According to DFT-PBE, AlGaMgO4 (space group R3m) has a lattice parameter a of 3.174 Å, a c lattice constant of 25.60 Å, a volumetric mass density of 4.128 g/cm^3 and a nearest-neighbor distance averaged over all atoms of 1.946 Å. According to DFT-PBEsol, tetragonal BiBa₂NbO₆ (space group P4/mmm, #123) has an electronic density of states near the Fermi level (within about 0.2 eV) of 0.127 states/eV per atom, a polycrystalline shear modulus in the Voigt-Reuss-Hill approximation of 61.59 GPa, a Hill Young's modulus EH of 157.9 GPa, an elastic stiffness coefficient c11 of 251.7 GPa, an elastic stiffness coefficient c12 of 71.43 GPa and an elastic stiffness coefficient c13 of 51.27 GPa.